Calculated properties

r²SCAN predicts that Nb4Rh (R-3m, no. 166) has a width of hyperbolic range of 0.00 eV and a mean interband ε2 from 800 to 2500 nm of 70.
r²SCAN gives La2AgAl5 (Cmcm) a width of hyperbolic range of 0.00 eV and a mean interband ε2 from 800 to 2500 nm of 45.
r²SCAN predicts that Y2CoGa (Amm2, no. 38) has a width of hyperbolic range of 0.00 eV and a mean interband ε2 from 800 to 2500 nm of 34.
r²SCAN predicts that V8Cr2Ir (C2/m, no. 12) has a width of hyperbolic range of 0.00 eV and a mean interband ε2 from 800 to 2500 nm of 53.
r²SCAN gives Li5ScPd6 (Cmmm) a width of hyperbolic range of 0.00 eV and a mean interband ε2 from 800 to 2500 nm of 25.
r²SCAN predicts that Nb3W2Mo4 (P-3m1, no. 164) has a width of hyperbolic range of 0.00 eV and a mean interband ε2 from 800 to 2500 nm of 43.
r²SCAN gives TaRhGa (P63/mmc, no. 194) a width of hyperbolic range of 0.00 eV and a mean interband ε2 from 800 to 2500 nm of 30.
r²SCAN predicts that Ca2NiPt4Sn3 (P-4m2, no. 115) has a width of hyperbolic range of 0.00 eV and a mean interband ε2 from 800 to 2500 nm of 38.
r²SCAN predicts that Ag3Au2Bi2 (C2/m, no. 12) has a width of hyperbolic range of 0.00 eV and a mean interband ε2 from 800 to 2500 nm of 51.
r²SCAN predicts that Mn2Te3 (P63/mcm, no. 193) has a width of hyperbolic range of 0.00 eV and a mean interband ε2 from 800 to 2500 nm of 34.
r²SCAN predicts that CaY2Al2 (P4/mbm) has a width of hyperbolic range of 0.00 eV and a mean interband ε2 from 800 to 2500 nm of 32.
r²SCAN gives Sr2Cu3AuGa4 (P-4m2, no. 115) a width of hyperbolic range of 0.00 eV and a mean interband ε2 from 800 to 2500 nm of 36.
r²SCAN gives CaMg5Ag6 (Immm) a width of hyperbolic range of 0.00 eV and a mean interband ε2 from 800 to 2500 nm of 44.
r²SCAN gives Ca7Mg3 (C2/m, no. 12) a width of hyperbolic range of 0.00 eV and a mean interband ε2 from 800 to 2500 nm of 28.
r²SCAN gives Sr4InAl3 (Pmm2, no. 25) a width of hyperbolic range of 0.00 eV and a mean interband ε2 from 800 to 2500 nm of 19.
r²SCAN gives Ba2Pd3AuIn4 (P-4m2, no. 115) a width of hyperbolic range of 0.00 eV and a mean interband ε2 from 800 to 2500 nm of 37.